Simulation summary

Crystal & Space group & System & Functional & Mean nearest-neighbor separation [angstrom] & Film thickness (nucleus to nucleus) [angstrom] & Minimum atomic pair distance r$_{min}$ [angstrom] \\
\hline
Y2SSe2 & Immm & (010) surface, 11.2 Å film & HSE06 & 2.748 & 8.959 & 2.721 \\